Within PBEsol, Ni substituting for Ir in V2MoIr (Fm-3m) (1 in 8) is found to have a substitution energy of 1.0 eV.
Nb substituting for Sn in Ti3Sn (Pm-3m) (1 in 8) was studied in SevenNet-0 (machine-learned potential), where its substitution energy equals 1.7 eV.
Within PBEsol, In substituting for Sn (In(Sn)) (next to 2 Ge, 1 Si and 1 Sn) in Sn3Ge4Si5 (Cm, no. 8) (1 in every 6 substituted) (remark: doubtful: it relaxed to a cell whose proportions differ from the given one's by over 8%) is found to have a substitution energy of 0.2 eV.
Within HSE06, Mn substituting for Co (Mn(Co)) in RuCo2CuAl4 (C2/m, no. 12) (1 in every 8 substituted) is found to have a substitution energy of 2.1 eV.
Within PBEsol, As substituting for In (As(In)) in B2 PdIn (1 in every 16 substituted) (remark: doubtful) is found to have a substitution energy of 0.7 eV.
Within PBEsol, Mg substituting for Pd (Mg(Pd)) (4-fold site) in palladium silicide (Pd2Si) (P31m, no. 157) (1 in every 18 substituted) is found to have a substitution energy of 1.1 eV.
Within LDA, Sn substituting for Al (Sn(Al)) (next to 10 Al and 3 Co) in Co2Al5 (P63/mmc, no. 194) (1 in every 20 substituted) (remark: doubtful: it includes the strain energy of another functional's geometry) is found to have a substitution energy of 1.1 eV.
Within OFR2, As substituting for Si in Ti6Ge2Si (P31m) (1 in 6) (remark: doubtful: it includes the strain energy of another functional's geometry) is found to have a substitution energy of -0.7 eV.
Within r2SCAN, Ga substituting for Ge (Ga(Ge)) in SnGe2As4 (P-42m, no. 111) (1 in every 8 substituted) (remark: doubtful) is found to have a substitution energy of -0.1 eV.
Within MACE-MPA-0 (machine-learned potential), Si substituting for C (Si(C)) in YScCS (R3m, no. 160) (1 in every 13 substituted) is found to have a substitution energy of 0.8 eV.
Within HSE06, Li substituting for Ni (Li(Ni)) in Cu3Au-type MnNi3 (1 in every 24 substituted) is found to have a substitution energy of 0.6 eV.
Y substituting for Sr (Y(Sr)) in SrGaSi (I41md, no. 109) (1 in every 10 substituted) was studied in rev-vdW-DF2 (remark: doubtful: it includes the strain energy of another functional's geometry), where its substitution energy equals -0.5 eV.
In substituting for V in VIr3 (Pm-3m) (1 in 8) was studied in rev-vdW-DF2 (remark: doubtful: it includes the strain energy of another functional's geometry), where its substitution energy equals 2.1 eV.
Within BEEF-vdW, Ge substituting for Ga (Ge(Ga)) in BaZn3Ga4 (P4/mmm, no. 123) (1 in every 16 substituted) (remark: doubtful: it includes the strain energy of another functional's geometry) is found to have a substitution energy of 0.1 eV.
Te substituting for Br (Te(Br)) in RbBrCl2 (R-3m, no. 166) (1 in every 12 substituted) was studied in PBEsol, where its substitution energy equals 1.0 eV.
Sb substituting for Nb in C15 NbCo2 (Fd-3m) (1 in 8) was studied in r2SCAN (remark: doubtful: the cells may be in different spin or electronic states, so their differences needn't come from the stated change), where its substitution energy equals 0.6 eV.
Ge substituting for Si (Ge(Si)) in TiNb2Si2 (P4/mbm, no. 127) (1 in every 12 substituted) was studied in PET-OMat-S (machine-learned potential), where its substitution energy equals 0.5 eV.
Within HSE06, In substituting for Pd (In(Pd)) (site 2 of 4) in PtPd9Au2 (P4/mmm, no. 123) (1 in every 18 substituted) (remark: doubtful: the cells may differ in a second way, such as a distortion that only some of them made, so their differences needn't come from the stated change) is found to have a substitution energy of -2.4 eV.
Pb substituting for Al (Pb(Al)) in Ca2Pd4AlGe3 (P-4m2, no. 115) (1 in every 4 substituted) was studied in PET-OMAD-S (machine-learned potential), where its substitution energy equals 1.2 eV.
Within MS-PBEl, Al substituting for Pt (Al(Pt)) in LaPtAs (P63/mmc, no. 194) (1 in every 8 substituted) (remark: doubtful: it includes the strain energy of another functional's geometry) is found to have a substitution energy of 1.9 eV.
Within PBEsol, Y substituting for U in U3As4 (I-43d) (1 in 12) is found to have a substitution energy of -1.4 eV.
Within LDA, Sb substituting for Te (Sb(Te)) (site 2 of 8) in MgCd7Te8 (R3m, no. 160) (1 in every 24 substituted) (remark: doubtful: it includes the strain energy of another functional's geometry) is found to have a substitution energy of 1.5 eV.
Within r2SCAN, Hf substituting for vanadium (Hf(V)) in vanadium monoselenide (VSe) (Cmcm, no. 63) (1 in every 16 substituted) is found to have a substitution energy of 0.6 eV.
Si substituting for Ge in Cr3Ge (Pm-3n) (1 in 8) was studied in HSE06 (remark: doubtful: it includes the strain energy of another functional's geometry), where its substitution energy equals -1.0 eV.